We ran HSE06 on an Ag substitutional on Hf in m-hafnium dioxide (remark: less sure for a partly filled d or f shell; a charge may not be stable; the host's gap may be too narrow) and found that its (+/0) level relative to the valence band maximum is 0.63 eV, its (+/0) level's depth below the conduction band minimum is 5.05 eV, its (0/-) level relative to the valence band maximum is 0.83 eV and its (0/-) level's depth below the conduction band minimum is 4.85 eV.